[B2GP-PLYP-D3(BJ)//ωB97X-D3(BJ)] the gas-phase dissociative electron attachment e⁻ + HfCl2(NH2)2 → HfCl2(NH2) + NH2⁻ (remark: not checked against measurements): reaction threshold energy from thermochemistry at 0 K = 3.98 eV